DFT results

CH3-functionalized a-SiO2 with 4.1 Si-CH3 sites per nm², O atom (in OH; bonded to H, and to C of the surface; accepting an H bond from O, donating an H bond to O) of reacted H2O2 (split into OH (on Si) and CH4O (with CH3 from the slab, with no bond to the surface)), coverage 0.69 per nm² by HSE06 ΔSCF on r2SCAN+rVV10 geometries (remark: its lab check passed, but had no case like this; one small patch, and a learned potential made the glass; other products may be lower) → core-level O 1s binding energy (from the vacuum level of the adsorbate-free surface, calibrated to one measured line) 538.15 eV, core-level O 1s binding-energy shift (relative to the substrate's own line) 0.87 eV
monoclinic HfO2(001) sandwiched between TiN(111) electrodes, O atom (bonded to 1 Hf at 2.06 Å and 3 Ti at 2.12 to 2.19 Å; 1.2 Å outside the electrode's outer plane) in a stack by PBEsol ΔSCF on r2SCAN geometries (remark: atoms' shifts narrowly missed their lab check; one small model of the interface; the oxide's binding energies are probably too high) → core-level O 1s binding energy (from the Fermi level, calibrated to one measured line) 531.36 eV
hydroxylated monoclinic HfO2(-111), with 2.3 terminal OH and 2.3 bridging OH per nm², surface O atom (bonded to 2 Hf, and to C of the adsorbate; 0.7 Å below the adsorbate-free surface's top heavy atom) beside intact adsorbed Mo(CO)6, coverage 0.76 per nm² by HSE06 ΔSCF on r2SCAN+rVV10 geometries (remark: its lab check passed, but had no case like this; a bond of the surface opens) → core-level O 1s binding energy (from the vacuum level of the adsorbate-free surface, calibrated to one measured line) 536.67 eV, core-level O 1s binding-energy shift (relative to the substrate's own line) 1.47 eV
hydroxylated w-ZnO(0001) with a bridging OH coverage of 5.6 nm⁻², O atom (in ClMoO2; bonded to Mo) of the adsorbed product of the step O-H* + MoO2Cl2 → O-MoO2Cl* + HCl, coverage 0.92 per nm² by PBEsol ΔSCF on r2SCAN+rVV10 geometries (remark: its lab check passed, but had no case like this; the slab has an unscreened polarization field; the slab's own field lowers the top's lines by roughly 0.2 eV against the substrate's; the product may have lower forms; less sure, as electrons probably drifted into a level that the hole pulls down) → core-level O 1s binding energy (from the vacuum level of the adsorbate-free surface, calibrated to one measured line) 534.08 eV, core-level O 1s binding-energy shift (relative to the substrate's own line) 0.56 eV